DFT results

Formula, Symmetry, System, Method, Remark, Result
"4H-SiC(0001), with one H on each top Si atom", -, "O atom (in H3O4Ru; bonded to H and Ru, and to Si of the surface; O-Ru 2.14 Å, O-surface Si 1.76 Å; one of 2 alike) of reacted RuO4 (split into ORu (on C and Si) and 3 × OH (with H from the slab, on Si)), coverage 1.02 per nm²", r2SCAN on r2SCAN+rVV10 geometries, other products may be lower, "net Bader charge of the oxygen atom in the ground state -1.40 e; net Bader charge of the core-ionized oxygen atom, core-hole charge included -0.89 e; ΔN_Bader of the adsorbate (core-hole state minus ground state, overestimates charge transfer) 0.24; range of initial-state O 1s core-level shifts among like atoms (max − min) 0.24 eV"
"H/Si(110) surface, H-covered everywhere but the reaction site", -, "reaction GeH4(g) → GeH3* + H* (dissociative adsorption) at two top atoms that surface each other across a trough (bare Si and bare Si), surface cell area 1.25 nm²", RPBE//r2SCAN+rVV10, r2SCAN+rVV10 missed its lab check on barriers; a barrierless path may exist; the saddle may be that of another motion, energy barrier measured from the adsorbed state 0.00 eV; TS energy vs. separated reactants 0.25 eV; reverse barrier 2.22 eV; energetic span of the reaction path (largest rise from any state to a later one) 0.25 eV
the gas-phase reaction BH2I → BHI + H, -, -, PBE0-D3(BJ), not checked against measurements, "bond dissociation enthalpy (BDE) at 298 K 416.4 kJ/mol; reaction entropy change at 298 K, 1 bar 120 J/(mol K)"
"silicon-rich a-SiN:H ([H] = 13 at.%, cell composition Si52N56H16)", -, "reaction Si-N + H2O → Si-OH + H-N of one molecule with one Si-N bond, at one 1.81 Å bond picked for a low product, with the attacked Si bonded to 1 H, 2 N and 1 Si, and the leaving N to 3 Si at angles of 107° and 133° to the bond", r2SCAN on r2SCAN+rVV10 geometries, the same calculation in r2SCAN+rVV10 missed its lab check on reaction energies; the glass is a bond-switching model; includes a lasting rearrangement of the glass, "net reaction energy E_rxn (reference: molecule in vacuum and empty glass matrix, negative values favorable) -1.06 eV"
amorphous InGaZnO4, -, "Ga atom (bonded to 4 O; 3.85 Å from the defect) at interstitial H (charge +1; as a hydroxyl; nearest metals Zn at 2.3 Å, Ga at 2.5 Å, Zn at 2.6 Å, Ga at 2.7 Å and Zn at 3.4 Å)", LAK on r2SCAN geometries, such values missed their lab check; a learned potential made the glass, ⁷¹Ga quadrupole coupling C_Q (eQV_zz/h) -27.8 MHz
(0001) face of beta-Si3N4 bearing 6.0 NH2 and 6.0 NH species per square nanometre, -, "surface Si atom (bonded to 3 N, and to Si of the adsorbate; 1.4 Å below the adsorbate-free surface's top heavy atom) beside reacted SiCl2 (turned into Cl2H2NSi (with NH2 from the slab, on Si)), at a coverage of 0.67/nm²", r2SCAN+rVV10, other products may be lower, shortest Si–N bond length 1.71 Å; longest Si–N bond 1.73 Å; surface–adsorbate Si–Si bond distance 2.38 Å
gas-phase dissociation InMe2(OiPr) → InMe2 + OiPr, -, -, ωB97M-V//ωB97X-D3(BJ), not checked against measurements, bond dissociation energy at 0 K 3.45 eV
NiSi, "Pnma, #62", "interstitial Ti diffusion, b is the shortest and c the longest lattice vector", PBEsol on r2SCAN geometries, not checked against measurements, "migration energy along [010] 2.25 eV; activation energy for migration within the (001) plane 2.46 eV; 3D migration barrier 2.46 eV; formation energy of the highest transition state for Ti migration, referenced to bulk Ti 4.06 eV; ΔE (true interstitial − most stable form, on a host atom's site) 1.35 eV; migration barrier for purely interstitial diffusion, without occupying a host lattice site 0.90 eV"
water-solvated [TiO(NO3)(OH)(H2O)3] complex, -, "distorted octahedral, singlet, ligand bound by 1 O; ligand, in any protonation state: nitrate", ωB97M-V/SMD//B3LYP-D4 with no outer waters, -, Ti–O(ligand) Wiberg bond index 0.26; Ti–O(oxo) WBI 1.96; WBI of the Ti–O(hydroxide) bond 0.91; min. Ti–O(aqua) Wiberg bond order (WBO) 0.15; largest Ti–water Wiberg bond order 0.36
"As_Nb in NbSi2(10-12) (Si-terminated, site depth 0.7 Å)", -, relaxed As position: off-site, RPBE on rescaled rev-vdW-DF2 geometries, "the same calculation in rev-vdW-DF2 missed its lab check on pure metals; reference state: metastable, as a structure with a displaced host atom lies lower", "solute segregation energy (zero at the corresponding site 4.1 Å deep, negative where this site is more stable) -2.69 eV"
gaseous PdBr2, -, -, PBE0-D3(BJ), a ground state's spin is unsure, dipole moment 2.95 D; HOMO energy level -7.64 eV; calculated H-L gap 2.92 eV; zero-point correction 3.9 kJ/mol; standard entropy S° at 298 K 321 J/(mol K); harmonic wavenumber of the strongest infrared band 286 cm^-1
subsurface carbon occupying an interstitial position in Si-terminated IrSi(011), -, "axes b < a < c, 1.3 C atoms/nm², most stable site up to 2.15 Å deep", BEEF-vdW on rescaled rev-vdW-DF2 geometries, "the same calculation in rev-vdW-DF2 missed its lab check on pure metals; a whole plane shifted sideways, so it may depend on the slab's size", "absorption energy (C referenced to gas-phase CH4 − 2 H2, negative = exothermic) 3.64 eV; ΔE vs. C(ads) 0.83 eV"